crystal & symmetry & system & method & remark & result \\
\hline
amorphous In-Ga-Zn oxide (In:Ga:Zn = 10:1:1) & - & In atom (bonded to 5 O at 2.10 to 2.29 Å), defect-free, quenched sample 7 & LAK on r²SCAN geometries & such values missed their lab check, which had only other elements; a learned potential made the glass & QCC C_Q for In-115 166 MHz \\
the gas-phase silylation YCl3 + SiH2Cl2 → Y(SiHCl2)Cl2 + HCl & - & - & collision-limit rate theory on ωB97M-V//ωB97X-D3(BJ) & not checked against measurements; no saddle was found, and the real rate may be far lower; a species has a lower isomer; an atom bridges the metal and another atom in the product & log₁₀ of the upper-bound fraction of reactive collisions at 100 °C (infinite-pressure limit) -21.8; log₁₀ of the upper-bound fraction of reactive collisions at 200 °C (infinite-pressure limit) -17.3; log₁₀ of the upper-bound fraction of reactive collisions at 300 °C (infinite-pressure limit) -14.3; log₁₀ of the upper-bound fraction of reactive collisions at 400 °C (infinite-pressure limit) -12.2 \\
single Al adatom at a square-microfacet (A-type) step on the Zn(0001) surface & - & - & DFT (PBEsol) & the adatom is metastable, as it's lower once it enters or rearranges the surface & total-energy difference, adatom at the base of the step minus adatom on the terrace -0.899 eV \\
fluorinated β-Ga$_2$O$_3$(010) surface carrying 2.9 terminal plus 8.7 bridging F per nm² & - & C atom (in C3H9Si; bonded to 3 H and Si; one of 3 alike) of reacted SiMe3Cl (split into C3H9Si (on F) and Cl (on Ga)), coverage 0.73 per nm² & r²SCAN ΔSCF on r²SCAN+rVV10 geometries & not checked against measurements; the surface is metastable, as it has a lower form; other products may be lower & C 1s binding energy shift relative to C bonded to 3 H and one Si in gas-phase SiMe3Cl -0.11 eV; initial-state C 1s binding energy shift vs. C bonded to 3 H and Si in gas-phase SiMe3Cl 0.62 eV; final-state (screening) part of the C 1s shift relative to C bonded to 3 H and Si in gaseous SiMe3Cl -0.73 eV \\
clean Ge(100)-p(2×2) surface with asymmetric dimers & - & N atom (in C9H17N2Zr; bonded to 2 C and Zr) of the adsorbed product of the step ZrCp(NMe2)3 → Zr(C5H5)(NMe2)2* + NMe2*, coverage 0.78 per nm² & r²SCAN+rVV10 & the product may have lower forms & d$_{min}$(N–C) 1.44 Å; maximum N–C bond length 1.46 Å; bonded N–Zr distance 2.01 Å; height h above the top non-H atom of the adsorbate-free slab 2.5 Å \\
bare W(110) & - & surface W atom (bonded to 2 H and 10 W; level with the adsorbate-free surface's top heavy atom) beside reacted H2Se (split into Se (on W) and 2 × H (on W)), coverage 0.88 per nm² & r²SCAN ΔSCF on r²SCAN+rVV10 geometries & its lab check passed, but had no case like this; other products may be lower & W 4f7/2 BE (vs. E$_F$, one-point calibration to experiment) 31.28 eV; binding energy offset of the tungsten 4f7/2 photoemission peak from the substrate's own peak -0.12 eV; W 4f7/2 initial-state shift vs. the substrate line 0.07 eV; W 4f7/2 core-level shift from the substrate line (final-state part only) -0.19 eV \\
hydroxylated α-Al$_2$O$_3$(0001) (15.3 bridging OH/nm²) & - & band of the Al-O stretch of OH bonded to two Al (2 modes per cell) at the reacting site after the step O-SiMe3* + ZnEt2 → O-ZnEt* + SiMe3Et (earlier: SiMe3(NMe2) binds at O-H and loses NMe2 as HNMe2), 1.4 nm² cell & DFT (PBEsol) & not checked against measurements; another conformer than in r2SCAN+rVV10; the product may have lower forms; less sure, as it couples to atoms that were held & IR intensity per cell with the field normal to the surface 42 km/mol \\
hydrogen interstitial close to the amorphous HfO$_2$/amorphous Al$_2$O$_3$ interface & - & 2.7 Å into the amorphous HfO2 from interface 1, bonded to 1 O at charge +1, bonded to 2 Hf at charge -1 & TASK & one site in one model; a metastable level in HSE06; the H stays a proton, with its electrons on the stack's own atoms; the same calculation in HSE06 missed its lab check & thermodynamic charge-state transition energy (0/-1) measured from the valence band top of amorphous HfO$_2$ 1.27 eV \\
near-interface hydrogen interstitial in SiO$_2$/4H-SiC(1-100) & - & 1.8 Å into the amorphous SiO2 from interface 2, bonded to 1 O at charge +1, bonded to 1 C at charge -1 & TASK & one site in one model; shallow levels aren't counted; the H stays a proton, with its electrons on the stack's own atoms; its depth differs with its charge & favored charge state with the Fermi energy at the 4H-SiC VBM 1 e; thermodynamically stable charge state with the Fermi level at the 4H-SiC CBM -1 e \\
TiN(111) terminated by a full NH layer at the next N lattice sites & - & reaction N-TiI3* + NH3 → N-TiI2(NH2)* + HI (co-reactant's ligand exchange; following N-H* + TiI4 → N-TiI3* + HI; the grafted Ti is bonded to one N and two NH of the surface), 0.93 nm² cell & r²SCAN+rVV10 & this method missed its lab check on barriers; a higher saddle may lie on the way; the reference surface isn't in its lowest form & activation energy from the adsorbed state 1.83 eV; ΔE‡ measured from the infinitely separated reactants 1.07 eV; reverse barrier from an intermediate 0.26 eV; overall barrier height, largest energy difference between any state and a later, higher one, counting desorption 2.02 eV \\
polar orthorhombic (Pca21) HfO$_2$ with Gd on 6.25% of the cation sites and compensating vacancies on 1.56% of the O sites & - & (111) film at -1% biaxial strain, one quasi-random Hf30Gd2O63 cell, uniform polarization reversal through the tetragonal structure & r²SCAN+rVV10 & this method missed its lab check; real films switch at far lower fields & intrinsic coercive field from the maximum slope of the switching path, forward 14.6 MV/cm; intrinsic switching field from the maximum slope of the energy path, backward 11.8 MV/cm \\
cleavage of the Sn–O bond by aqueous HF$_2$⁻ in the Sn(OH)$_3$-OSn(OH)$_3$ cluster model of SnO$_2$ & - & 6 further explicit waters, etchant at 1 mol/L, an alternative to the lowest path found, a path on which the metal first binds the new group & r²SCAN-D4/SMD//B3LYP-D4 & this method missed its lab check; the metal has fewer neighbors than in many solids, so may react far more easily than its film; the metal may hold too few waters; ωB97M-V's barriers on metals are below measured ones; forms with a further bridge, which can be much lower, were left out & effective activation Gibbs energy at 25 °C (maximum rise above the lowest preceding minimum, reactants included) 66.8 kJ mol⁻¹ \\
excess Sb atom in non-crystalline La$_2$O$_3$ & - & charge +2, Fermi level at mid-gap, mean over cells' lowest sites & r2SCAN meta-GGA & not checked against measurements; a learned potential made the glass; the glass settled further in some cells & solution energy referenced to bulk Sb 0.26 eV; solution energy relative to a free Sb atom -2.28 eV \\
tungsten monocarbide (WC) & P-6m2 & Bi diffusion via vacancies, on C's site, paired with a vacancy of C & r2SCAN meta-GGA & - & Q$_{Bader}$(Bi), lowest-energy state -0.29 e; Bi magnetic moment in the lowest-energy configuration 0 Bohr magnetons; defect relaxation volume in the ground state 22.0 Å3; closest Bi-W contact in the lowest-energy structure 2.45 Å; closest Bi-C contact in the lowest-energy structure 2.97 Å \\
gallium mononitride (GaN) & - & In–vacancy complex (In$_\text{Ga}$–V$_\text{N}$), charge +3 & r2SCAN meta-GGA & such values missed their lab check, which had only other elements & initial-state Ga 2p BE shift vs. the perfect crystal (avg. of 2 atoms, 2.9 Å from defect center) 2.08 eV; initial-state chemical shift of the gallium 2p binding energy for one atom 3.0 Å from the centre of the defect, referenced to the perfect lattice 1.98 eV; initial-state Ga 2p BE shift vs. the perfect crystal (avg. of 2 atoms, 3.8 Å from defect center) 0.92 eV; initial-state Ga 2p BE shift vs. the perfect crystal (avg. of 2 atoms, 4.0 Å from defect center) 0.95 eV \\
hydroxylated monoclinic HfO2(-111), with 2.3 terminal OH and 2.3 bridging OH per nm² & - & reaction O-TiCl3* + H2O → O-TiCl2(OH)* + HCl (co-reactant's ligand exchange; following O-H* + TiCl4 → O-TiCl3* + HCl; the grafted Ti is bonded to two O of the surface), 1.31 nm² cell & rev-vdW-DF2//r²SCAN+rVV10 & r2SCAN+rVV10 missed its lab check on barriers; a higher saddle may lie on the way; the barrier may be largely the molecule's release from another site; the products lie above the transition state; the saddle covers only part of the step & activation energy from the adsorbed state 1.28 eV; energy of the activated complex with the isolated reactants taken as zero -0.04 eV \\
SiC (4H polytype, (0001) surface, each top Si singly H-terminated) & - & etch step (*C)3Si• + CF3I(g) → (*C)3SiI + CF3(g) (the dangling bond taking I from CF3I), 0.98 nm² cell & rev-vdW-DF2//r²SCAN+rVV10 & not checked against measurements; on the hexagonally stacked one of this polytype's two terraces & net energy change from isolated reactants to isolated products -0.88 eV; relative energy of the adsorbed product state (separated reactants = 0) -0.98 eV; E$_{des}$ of the gaseous product 0.10 eV \\
bixbyite indium sesquioxide & Ia-3 & Mg–Mg complex (Mg$_\text{In}$–Mg$_\text{In}$), charge -1, spin 1/2, on the In site with 6 O at a mean 2.18 Å and the In site with 6 O at a mean 2.19 Å, about C1 symmetry, nucleus: O with 1 Mg at 2.10 Å and 3 In at 2.17 to 2.24 Å, 2.62 Å from the atom with the most spin & PBEsol on HSE06 geometries & this charge is never the stable one & isotropic ¹⁷O hyperfine constant A$_{iso}$ -13.0 MHz; A$_{dip}$(¹⁷O) (A∥ = A$_{iso}$ + 2A_dip) -25.0 MHz; ¹⁷O quadrupole coupling constant 1.88 MHz; N↑ − N↓ in the atom's Voronoi cell 0.160 electrons \\
Al$_2$O$_3$ on the As-terminated (001) face of In$_{0.5}$Ga$_{0.5}$As & - & O vacancy (charge 0; 2.8 Å into the amorphous Al2O3 from the interface; nearest its centre are Al at 1.2 Å, Al at 1.8 Å and Al at 2.2 Å) in a stack & PBEsol on HSE06 geometries & atoms' shifts narrowly missed their lab check; one small model of the interface; the alloy is an ordered stand-in & defect-induced initial-state ΔE$_B$(Al 2p) for one atom at a distance of 1.2 Å from the defect center -0.41 eV; defect-induced initial-state ΔE$_B$(Al 2p) for one atom at a distance of 1.8 Å from the defect center 0.04 eV; defect-induced initial-state ΔE$_B$(Al 2p) for one atom at a distance of 2.2 Å from the defect center 0.04 eV; defect-induced initial-state ΔE$_B$(O 1s) for one atom at a distance of 2.4 Å from the defect center 0.12 eV; defect-induced initial-state ΔE$_B$(O 1s) for one atom at a distance of 2.5 Å from the defect center 0.37 eV; defect-induced initial-state ΔE$_B$(O 1s) for one atom at a distance of 2.6 Å from the defect center -0.04 eV \\
RhF$_6$(ads) → RhF$_5$(ads) + F(ads) on Rh(111) at a Si precoverage of 9.9 nm⁻² & - & 1.01 nm² cell & rev-vdW-DF2 & further bonds break past the saddle & transition-state Rh–F bond length for the bond being broken 2.46 Å; absolute value of the transition-state imaginary frequency, frozen slab 76 1/cm; net adsorbate charge at the transition state from Bader analysis -2.61 e; zero-point energy correction to the forward activation energy -0.02 eV \\
a-SiO$_2$ with OH:Si = 1:6 (Si$_{36}$O$_{75}$H$_6$ cell) & - & reaction Si-O + CH3OH → Si-OCH3 + H-O of one molecule with one Si-O bond, at one 1.64 Å bond picked as typical, with the attacked Si bonded to 4 O, and the leaving O to 2 Si at an angle of 132° to the bond & r²SCAN+rVV10 & the glass is a bond-switching model; includes a lasting rearrangement of the glass & change in zero-point energy on forming the prereaction complex from the gas-phase molecule and the empty glass 0.04 eV; ZPVE contribution to the reaction energy ΔE$_r$ (w.r.t. the gas-phase reactant and guest-free glass) 0.10 eV \\
SiF$_3$N(CH$_3$)$_2$ adsorbate on the Si/Ti-terminated Ti$_5$Si$_3$(0001) facet & - & - & r²SCAN+rVV10//rev-vdW-DF2 & the same calculation in rev-vdW-DF2 missed its lab check on binding energies; run without spin, with rev-vdW-DF2's change with spin added; the program warned about an electronic state & adsorption Gibbs free energy ΔG$_{ads}$(T, p) at T = 200 °C and p = 10 Pa, harmonic approximation -0.81 eV; adsorption Gibbs free energy ΔG$_{ads}$(T, p) at T = 300 °C and p = 10 Pa, harmonic approximation -0.51 eV; adsorption Gibbs free energy ΔG$_{ads}$(T, p) at T = 400 °C and p = 10 Pa, harmonic approximation -0.22 eV \\
zinc monoxide (ZnO) & - & Mo substitutional on Zn (Mo$_\text{Zn}$), charge +3, spin 1/2, about Cs symmetry, nucleus: Mo with 5 O at 1.79 to 2.16 Å, part of the defect and with the most spin & r²SCAN on HSE06 geometries & transition-metal guests' couplings missed their lab check; the orbital term is left out, and may be large & ⁹⁵Mo Fermi contact coupling 83.9 MHz; anisotropic ⁹⁵Mo hyperfine constant b (A∥ = a + 2b) 31.6 MHz \\
fluorine-terminated m-ZrO$_2$(-111) with a F surface density of 18.0 nm⁻² & - & reaction Zr* + 4 F* + 2 H2O(g) → Zr vacancy + ZrF2(OH)2(g) + 2 HF(g) at a top Zr atom (originally bonded to 6 F; already out on the surface, 6.4 Å from its lattice site), in a rebuilt form of the surface, 1.33 nm² cell & rev-vdW-DF2//r²SCAN+rVV10 & r2SCAN+rVV10 missed its lab check on which materials etch; the surface has many rebuilt forms, and lower ones may exist; the surface is metastable, as it has a lower form & overall reaction energy per atom removed 3.06 eV \\